HgClI (space group P21/m) by r2SCAN50 => calculated Eg^dir 5.485 eV
Sc2FeAl4Sn2 (space group I4/mmm) by DFT-LDA => ΔHf -0.52 eV per atom
SrGeTe2 (space group P4/mmm), on the lattice of CaGeTe2 by r²SCAN (remark: doubtful) => directionally averaged hole effective mass (harmonic mean) 0.090 m_0
monoclinic tetrathiafulvalene (C6H4S4) by optB88-vdW (remark: doubtful) => electron effective mass 1.42 m_0
Zr3Nb3Ir2 (space group Pmm2), on the lattice of Ti3Nb3Ir2 by PET-OMat-S (machine-learned potential) => modulus of rigidity (Hill average) 86.60 GPa, aggregate Young's modulus Y (VRH) 234.6 GPa, VRH Poisson's ratio 0.354, isotropic aggregate VP 5.725 km/s, aggregate shear-wave velocity VS 2.719 km/s, θD^el 357.0 K
RhCu2Al4 (space group C2/m) by DFT-LDA => volume 13.4 Å^3/atom
Fe9Co2Ni (space group P4/mmm) by EAM (force field) (remark: without LO-TO splitting) => ω_max(Γ) 317 1/cm
Pd2PtCd2Se8 (space group C2/m) by r²SCAN => volume 23.5 Å^3/atom